When BAl4PSb4 (No. 160) is calculated with DFT (r2SCAN), the mean density of states in a window of roughly ±0.2 eV centred on EF is 0.020 states/eV per atom.

We ran PET-OMAD-S (machine-learned potential) on HfTi2Ir9 (P-3m1) and found that its formation energy per atom is -0.7 eV atom⁻¹.